Calculated properties

[evGW0@r²SCAN] La2TaNbO8 [C2]: calculated energy band gap = 5.91 eV
[r2SCAN] (110)-oriented Ag2 Cu7 surface [Immm], slab thickness = 8.4 Å: WF = 4.63 eV
[r2SCAN] Ir5 Ru9 [P3m1], Ru-site Co (site 4 of 9), Co doping level: 3.7%: N(E) within ~0.4 eV of EF = 0.874 states/eV per atom, DOS spin polarization near EF = -0.84 %, highest spin moment of any atom = 1.830 μ_B
[r2SCAN] Y5Ir4Ni [P4/mmm], (110) surface, 7.1 Å film: WF = 3.71 eV
[r2SCAN] Ag1 In2 Ni3 [P-6m2], neutral Ni vacancy, 36-atom simulation cell: mean outward displacement of first-shell atoms from the defect site = -0.025 angstrom, maximum host-atom displacement Δr_max = 0.119 angstrom
[HSE06] Ag5 Au1 Mn2 Pd3 [Cm] (remark: doubtful: it includes the strain energy of another functional's geometry): alloy formation enthalpy from the C2/m parent compounds Mn2Pd3Au6 and Mn2Pd3Ag6 = -3.624 meV/atom
[r2SCAN] (11-20)-oriented F6 Ge1 Li1 Rb1 surface [P312], slab thickness = 10.4 Å: mean nearest-neighbour distance = 1.874 angstrom, vertical distance between the film's topmost and bottommost nuclei = 10.20 angstrom, shortest interatomic contact = 1.681 angstrom
[HSE06] S1 Se3 Sn3, two-dimensional crystal: calculated maximum gap around the Fermi energy = 0.690 eV, calculated E_gap (HOMO-LUMO) = 0.690 eV
[PBEsol] Al2 Co1 Ni3 [P4mm], Al-site Ga (next to 4 Co and 4 Ni), 1 out of 8: substitution energy = 0.43 eV
[r2SCAN] Ag1 Zr3 [Pm-3n], Ag-site Pd, Pd doping level: 12.5%: a-axis lattice constant = 5.539 angstrom, average distance from the impurity site to the 12 nearest atoms = 3.068 angstrom, relative change in volume per atom = -0.431 %
[HSE06] Al1 Sr2 Zn7 [P-4m2], neutral Zn vacancy (site 4 of 5), 30-atom simulation cell: N(E) within ~0.4 eV of EF = 0.415 states/eV per atom
[PBEsol] La10In3Sb3 [P-62m], neutral In interstitial, 32-atom cell: N(E) within ~0.4 eV of EF = 1.062 states/eV per atom
[HSE06] Co1 O6 Pb2 Te1 [C2/m], neutral Pb vacancy, 30-atom simulation cell: calculated maximum gap around the Fermi energy = 0.855 eV, calculated E_gap (HOMO-LUMO) = 0.572 eV, total magnetic moment per cell = 11 μ_B, highest spin moment of any atom = 3.021 μ_B
[BEEF-vdW] Nb2 Pd1 [I4/mcm] (remark: doubtful: it includes the strain energy of another functional's geometry): heat of formation = -0.01 eV/atom
[r²SCAN+rVV10] Mn2BrI5 [Amm2]: average volume per atom = 33.6 A^3/atom
[PBEsol] O6 Ti3 V1 [R3]: calculated energy band gap = 0.00 eV